First-principles data

At the optB88-vdW//rev-vdW-DF2 level, the cyclo[CCHCHCHCH](a) → CHCHCHCHC(a) step on a TiN(100) slab with mixed N–Ti termination (remark: not checked against measurements) shows a surface reaction energy ΔE, each adsorbate in its own cell of 1.49 eV.